DFT results

According to HSE06, Cd on Hf's site in monoclinic HfO2 (P21/c) (charge -1, spin 1/2, about C1 symmetry, nucleus: Cd with 7 O at 2.15 to 2.46 Å, part of the defect, 2.46 Å from the atom with the most spin) (remark: this charge is never the stable one; the isotropic part lacks core polarization) has a principal component of the ¹¹¹Cd A tensor smallest in absolute value of 117 MHz, a cadmium-111 principal hyperfine constant of middle magnitude of 148 MHz and a largest-magnitude eigenvalue of the ¹¹¹Cd hyperfine tensor A of 159 MHz.